Simulation summary

Calculations on monoclinic As8Na2Sn2Zn7 in Pm, no. 6 with r²SCAN+rVV10 yield a ρ_calc of 5.27 g cm⁻³, an E_hull (compound itself excluded from the hull) of 55 meV per atom and a cohesive energy E_c of 2.67 eV/atom.

With r²SCAN+rVV10, we obtain for orthorhombic AsB2P in Pmc21, no. 26 an E_form of -0.28 eV/atom.